Calculations on layered hexagonal (held flat) ZnO with Se on 8.33% of the anion sites (stress-free, Zn48O44Se4 cell) with r2SCAN (remark: not checked against measurements) yield an energy relative to the wurtzite phase of 180.3 meV per formula unit.
With r²SCAN+rVV10, we obtain for layered hexagonal (held flat) Al0.67Sc0.33N with Hf on 8.33% of the cation sites and C on 8.33% of the anion sites (stress-free, one quasi-random Al28Sc16Hf4C4N44 cell) (remark: not checked against measurements) an energy relative to the wurtzite phase of 70.4 meV per formula unit.
With PBEsol, we obtain for indium-doped, cation-deficient ZnO, hexagonal BN-like polymorph with planarity enforced, 12.5% dopant and 6.25% compensating vacancies on cation sites (zero pressure, one Zn39In6O48 SQS) (remark: not checked against measurements) an energy relative to the wurtzite phase of 64.8 meV per formula unit.
Calculations on planar-constrained hexagonal h-AlN with 8.33% of the cations replaced by Li and 8.33% by V (zero pressure, one Al40Li4V4N48 SQS) with PBEsol (remark: not checked against measurements; a structure has almost no gap, so the k-mesh may be too coarse) yield an energy relative to the wurtzite phase of 42.9 meV per formula unit.
With PBEsol, we obtain for NaCl-type AlN with calcium substituting for 2.08% of the cations and oxygen for 2.08% of the anions (zero pressure, one Al47CaN47O SQS) (remark: the same calculation in r2SCAN+rVV10 missed its lab check) an energy relative to the wurtzite phase of 217.8 meV per formula unit.
Calculations on layered hexagonal (held flat) AlN with B on 4.17% of the cation sites and Lu on 4.17% of the cation sites (stress-free, one quasi-random Al44B2Lu2N48 cell) with r2SCAN (remark: not checked against measurements) yield an energy relative to the wurtzite phase of 261.4 meV per formula unit.
With r²SCAN+rVV10, we obtain for sphalerite-type Al0.67Sc0.33N with 8.33% Zn occupancy of the cation sites and 8.33% O occupancy of the anion sites (zero pressure, one Al28Sc16Zn4N44O4 SQS) (remark: not checked against measurements) an energy relative to the wurtzite phase of 106.1 meV per formula unit.
With r2SCAN, we obtain for cubic rocksalt (B1) ZnO with sodium and aluminum substituting 4.17% and 4.17% of the cations, respectively (zero pressure, one Zn44Na2Al2O48 SQS) (remark: the same calculation in r2SCAN+rVV10 missed its lab check) an energy relative to the wurtzite phase of 174.1 meV per formula unit.
With LDA, we obtain for cubic rocksalt (B1) Al0.75Sc0.25N with magnesium and zirconium substituting 4.17% and 4.17% of the cations, respectively (zero pressure, one Al32Sc12Zr2Mg2N48 SQS) (remark: the same calculation in r2SCAN+rVV10 missed its lab check) an energy relative to the wurtzite phase of 26.5 meV per formula unit.
With r2SCAN, we obtain for cubic rocksalt (B1) AlN with 25% dysprosium substitution on the cation sublattice (zero pressure, one Al36Dy12N48 SQS) (remark: the same calculation in r2SCAN+rVV10 missed its lab check) an energy relative to the wurtzite phase of 403.8 meV per formula unit.
With r2SCAN, we obtain for planar-constrained hexagonal h-AlN with 8.33% of the cations replaced by Ga and 8.33% by Y (zero pressure, one Al40Ga4Y4N48 SQS) (remark: not checked against measurements) an energy relative to the wurtzite phase of 256.1 meV per formula unit.
Calculations on rock salt ZnO with Li on 4.17% of the cation sites and Sc on 4.17% of the cation sites (stress-free, one quasi-random Zn44Li2Sc2O48 cell) with PBEsol (remark: the same calculation in r2SCAN+rVV10 missed its lab check) yield an energy relative to the wurtzite phase of 172.7 meV per formula unit.
With r²SCAN+rVV10, we obtain for B3-type Al0.75Sc0.25N with cation-site occupancies of 4.17% Zn and 4.17% Hf (zero pressure, one Al32Sc12Hf2Zn2N48 SQS) (remark: not checked against measurements) an energy relative to the wurtzite phase of 107.7 meV per formula unit.
With PBEsol, we obtain for scandium-doped, cation-deficient ZnO, hexagonal BN-like polymorph with planarity enforced, 8.33% dopant and 4.17% compensating vacancies on cation sites (zero pressure, one Zn42Sc4O48 SQS) (remark: not checked against measurements) an energy relative to the wurtzite phase of 65.5 meV per formula unit.
Calculations on Zn0.67Mg0.33O in the NaCl (B1) structure with 12.5% yttrium on the metal sites and compensating metal vacancies on 6.25% of them (zero pressure, one Zn23Mg16Y6O48 SQS) with HSE06 on r²SCAN+rVV10 geometries (remark: the same calculation in r2SCAN+rVV10 missed its lab check) yield an energy relative to the wurtzite phase of 10.4 meV per formula unit.
Calculations on rock salt Al0.75Sc0.25N with Si on 2.08% of the cation sites and C on 2.08% of the anion sites (stress-free, one quasi-random Al35Sc12SiCN47 cell) with HSE06 on r²SCAN+rVV10 geometries (remark: the same calculation in r2SCAN+rVV10 missed its lab check) yield an energy relative to the wurtzite phase of 185.8 meV per formula unit.
With r2SCAN, we obtain for sphalerite-type AlN with 4.17% Zn occupancy of the cation sites and 4.17% O occupancy of the anion sites (zero pressure, one Al46Zn2N46O2 SQS) (remark: not checked against measurements) an energy relative to the wurtzite phase of 44.1 meV per formula unit.
Calculations on cubic rocksalt (B1) GaN with magnesium and tin substituting 25% and 25% of the cations, respectively (zero pressure, one Ga24Mg12Sn12N48 SQS) with r²SCAN+rVV10 (remark: this method missed its lab check) yield an energy relative to the wurtzite phase of 392.3 meV per formula unit.
With LDA, we obtain for B3-type AlN with cation-site occupancies of 12.5% Sr and 12.5% Hf (zero pressure, one Al36Sr6Hf6N48 SQS) (remark: not checked against measurements) an energy relative to the wurtzite phase of 70.0 meV per formula unit.
With HSE06 on r²SCAN+rVV10 geometries, we obtain for planar-constrained hexagonal h-AlN with 12.5% of the cations replaced by Li and 12.5% by Ta (zero pressure, one Al36Li6Ta6N48 SQS) (remark: not checked against measurements) an energy relative to the wurtzite phase of 41.2 meV per formula unit.
With PBEsol, we obtain for cubic rocksalt (B1) GaN with lithium and phosphorus substituting 4.17% and 4.17% of the cations, respectively (zero pressure, one Ga44Li2P2N48 SQS) (remark: the same calculation in r2SCAN+rVV10 missed its lab check) an energy relative to the wurtzite phase of 775.2 meV per formula unit.
With PBEsol, we obtain for B3-type GaN with cation-site occupancies of 16.7% Mg and 16.7% Sn (zero pressure, one Ga32Mg8Sn8N48 SQS) (remark: not checked against measurements) an energy relative to the wurtzite phase of 2.0 meV per formula unit.
With PBEsol, we obtain for zinc blende AlN with C on 4.17% of the anion sites and O on 4.17% of the anion sites (variable-cell relaxation to zero stress, Al48C2N44O2 supercell) (remark: not checked against measurements) an energy relative to the wurtzite phase of 45.1 meV per formula unit.
Calculations on planar-constrained layered-hexagonal AlN:P (P on 4.17% of anion sites) (variable-cell relaxation to zero stress, Al48P2N46 supercell) with r²SCAN+rVV10 (remark: not checked against measurements) yield an energy relative to the wurtzite phase of 291.7 meV per formula unit.